[r²SCAN+rVV10] orthorhombic HfZr2Pt4Sb4 (Fmm2), Cu substitutional on Pt, substituted fraction x = 1/12: calculated largest eigenvalue gap in the neighborhood of the Fermi level = 0.924 eV, calculated HOMO-LUMO energy gap ΔE_HL = 0.000 eV
[MS1] trigonal NbSi4C5 (P3m1), neutral vacancy on the C sublattice (site 5 of 5), 70-atom supercell, referenced to the pure elements (remark: doubtful: it includes the strain energy of another functional's geometry): formation enthalpy = 4.39 eV
[rVV10] monoclinic HfPt4S4Se6 (Cm), atomically thin sheet, layer count 1: formation energy per atom = -0.45 eV/atom
[r2SCAN meta-GGA] orthorhombic ScInN2 (Pmmm), neutral vacancy on the N sublattice (next to 2 In and 4 Sc), 24-atom supercell: average displacement of first-nearest-neighbor atoms away from the defect site = 0.053 Å, maximum displacement of a host atom from its unrelaxed position = 0.135 Å
[HSE06 hybrid DFT] trigonal Mo3RuCo2Si3 (P3m1): calculated energy gap = 0.00 eV
[N12] tetragonal InAlP2 (I-42d), (110) face, 6.0 Å thick: electron affinity (EA) = 4.77 eV
[DFT (PBEsol)] LaAl3O6 (C2/c), Y substituting for La, 1 in 4: calculated largest eigenvalue gap in the neighborhood of the Fermi level = 3.975 eV, calculated HOMO-LUMO energy gap ΔE_HL = 3.975 eV
[HSE12s] In2NP (Cm): calculated HOMO-LUMO energy gap ΔE_HL = 0.000 eV
[LDA+SOC] rhombohedral WSn3S4Se4 (R3m): DOS within ~0.4 eV of E_F = 0.438 states/eV per atom
[r2SCAN meta-GGA] monoclinic NbW4Mo (C2/m), (100) face, 15.5 Å thick: specific surface energy = 3.65 J m-2
[HSEsol] triclinic Cs4FeO3 (P-1), neutral vacancy on the O sublattice (7-fold site), 32-atom supercell (remark: doubtful: the moment doesn't fit the electron count, so bands are partly filled on this k-mesh): calculated largest eigenvalue gap in the neighborhood of the Fermi level = 1.333 eV, calculated HOMO-LUMO energy gap ΔE_HL = 0.000 eV, net spin magnetisation per cell = 15 μ_B, maximum spin magnetic moment on a single atom = 3.384 μ_B
[r2SCAN meta-GGA] monoclinic Ti3SiO8 (Cm), vanadium substitutional on Ti (5-fold site), substituted fraction x = 1/9: substitution energy = 2.01 eV
[PET-MAD-S 1.6 (machine-learned potential)] tetragonal Ir2AuZn3 (P4/mmm), (110) face, 6.5 Å thick: specific surface energy = 1.57 J m-2
[PET-OMAD-S (machine-learned potential)] tetragonal ScRhCu2 (I4/mmm) (remark: without LO-TO splitting): highest Γ-point phonon frequency = 261 cm-1
[HSE06 hybrid DFT] tetragonal SrAgCuGe2 (I-4m2): B_0 = 69 GPa
[r2SCAN meta-GGA] In3Ga2P2As3 (Cm): average electron effective mass = 0.05 m₀